Simulation summary

compound & space group & functional & result \\
\hline
LaPt3Ga2 & P6/mmm & DFT-r2SCAN & Ga NQCC (absolute value) 31.9 MHz; Ga NQR frequency ν$_{NQR}$ (highest line) 15.9 MHz \\
FeRh$_{3}$ & Cmmm & DFT-r2SCAN & volume 13.5 Å³/atom \\